Computed values

crystal	space group	system	theory	result
Cs2Rb2PdTe2Cl2	Pbam	(110) surface	r2SCAN+rVV10	surface energy σ 0.33 J/m²
Hf7Rh2B11	No. 164	-	r2SCAN meta-GGA	specific surface energy of the easiest face in its most favourable termination 1.07 J/m²; electron work function for the energetically most favorable surface orientation and termination 4.29 eV; Rh fraction of the lowest-energy surface in top view 95 %
CdIn2GeN4	I-42m	-	r2SCAN meta-GGA	cell volume per atom 14.3 Å³ per atom
BaReO4	No. 63	-	r2SCAN meta-GGA	cell volume per atom 13.9 Å³ per atom